{"formula": "La-Ag-Ga compound LaAg2Ga2", "sg": "I4/mmm, #139", "xc": "SevenNet-l3i5 (machine-learned potential)", "remark": "doubtful: it relaxed to a cell whose proportions differ from the given one's by over 8%", "bulk modulus [GPa]": 72}
{"formula": "scandium silver sulfide ScAgS2", "sg": "P3m1, #156", "xc": "hybrid DFT (HSE06)", "bulk modulus [GPa]": 71}
{"formula": "Ti3Bi", "sg": "Pm-3n", "xc": "PET-OMAD-S (machine-learned potential)", "bulk modulus [GPa]": 110}
{"formula": "Mg4GeSe4S", "sg": "Cm, #8", "xc": "PET-OMAD-S (machine-learned potential)", "bulk modulus [GPa]": 65}
{"formula": "Y2MnV3Al4C2", "sg": "Fmmm", "xc": "DFT (PBEsol)", "remark": "not the ground state", "bulk modulus [GPa]": 133}
{"formula": "calcium yttrium cobalt germanide CaYCo2Ge2", "sg": "P-3m1, #164", "xc": "PET-OMat-S (machine-learned potential)", "remark": "doubtful: it relaxed to a cell whose proportions differ from the given one's by over 8%", "bulk modulus [GPa]": 81}
{"formula": "Sc4S2TeSeH4", "sg": "C2/m, #12", "xc": "DFT (PBEsol)", "bulk modulus [GPa]": 100}
{"formula": "lutetium hafnium zirconium nitride Lu4HfZrN6", "sg": "C2/m, #12", "xc": "DFT (PBEsol)", "bulk modulus [GPa]": 217}
{"formula": "indium gallium aluminum antimonide InGa2Al2Sb5", "sg": "R3m, #160", "xc": "PET-OMat-S (machine-learned potential)", "bulk modulus [GPa]": 43}
{"formula": "ScZrRh2", "sg": "P4/mmm", "xc": "DFT (PBEsol)", "bulk modulus [GPa]": 158}
{"formula": "La-Ag-Au compound LaAgAu3", "sg": "Imm2, #44", "xc": "PET-OMat-S (machine-learned potential)", "bulk modulus [GPa]": 86}
{"formula": "Ca-Sc-Ni-Al compound CaScNi2Al4", "sg": "Amm2, #38", "xc": "MACE-MPA-0 (machine-learned potential)", "bulk modulus [GPa]": 78}